| Compound | Space group | System | Theory | Result |
|---|---|---|---|---|
| WN | Pm-3m | gold-for-nitrogen substitution | r2SCAN | q_Bader(Au) -0.47 e; local magnetic moment on Au 0.0 Bohr magnetons; relaxation volume 12.8 Å3; d_min(Au-N) 2.37 Å; d_min(Au-W) 2.55 Å |
| Rh | Fm-3m | Au solute atom at an Rh lattice site, coherent TB on (111), | r2SCAN | Bader charge on Au at the site closest to the fault plane -0.28 e; nearest-neighbour distance of Au at the site closest to the fault plane 2.727 Å; Bader charge of Au far from the fault -0.27 e; distance between Au and its closest neighboring atom, far from the fault 2.727 Å; relaxation volume far from the fault 3.6 Å3 |
| WSi2 | I4/mmm | gold diffusion via vacancies, W-site substitutional–vacancy pair, vacancy also on the W site | r2SCAN | Bader charge of Au in the lowest-energy configuration -0.84 e; Au magnetic moment in the lowest-energy configuration 0.0 Bohr magnetons; relaxation volume in the lowest-energy state 3.0 Å3; nearest gold-silicon separation in the lowest-energy state 2.65 Å; nearest gold-tungsten separation in the lowest-energy state 3.19 Å |
| single Au atom on S-deficient freestanding monolayer 1H-WS2, one S atom removed from the top surface | - | adsorbed from below | r2SCAN+rVV10 | net atomic charge of Au from Bader analysis -0.11 e; Hirshfeld spin moment of Au 0.68 Bohr magnetons; total spin moment M_tot 1 Bohr magnetons; d_min(Au–S) 2.32 Å |
| one Au atom on a perfect InSe monolayer without a substrate | - | at its adsorption site | r2SCAN+rVV10 | net atomic charge of Au from Bader analysis -0.06 e; Hirshfeld spin moment of Au 0.45 Bohr magnetons; total spin moment M_tot 1 Bohr magnetons; d_min(Au–Se) 2.79 Å |
| one Au atom on free-standing monolayer 1H-MoS2 with O in place of one S of the upper face | - | where it lands from below | r2SCAN+rVV10 | net atomic charge of Au from Bader analysis -0.06 e; Hirshfeld spin moment of Au 0.65 Bohr magnetons; total spin moment M_tot 1 Bohr magnetons; d_min(Au–S) 2.31 Å |
| one Au atom on free-standing pristine monolayer WSe2 in the 1H phase, under 2% biaxial tension | - | at its adsorption site | r2SCAN+rVV10 | net atomic charge of Au from Bader analysis -0.09 e; Hirshfeld spin moment of Au 0.56 Bohr magnetons; total spin moment M_tot 1 Bohr magnetons; d_min(Au–Se) 2.82 Å |
| one Au atom on free-standing intact monolayer h-BN under 2% biaxial tension | - | at its adsorption site | r2SCAN+rVV10 | net atomic charge of Au from Bader analysis -0.11 e; Hirshfeld spin moment of Au 0.81 Bohr magnetons; total spin moment M_tot 1 Bohr magnetons; d_min(Au–N) 2.37 Å |
| TiAl3 | I4/mmm | gold-for-titanium substitution | r2SCAN | q_Bader(Au) -2.14 e; local magnetic moment on Au 0.0 Bohr magnetons; relaxation volume 1.8 Å3; d_min(Au-Al) 2.71 Å |